Computed values

Si: silicon with 3 H added and 1 Si removed, in charge state +1, structure 87e631 was studied in PBEsol, where its energy change from the start equals -2.33 eV.

Within PBEsol, HfO2: monoclinic HfO2 with 1 Ag, 1 C, 1 O and 1 H added, in charge state +2, structure 830534 is found to have an energy change from the start of -6.72 eV.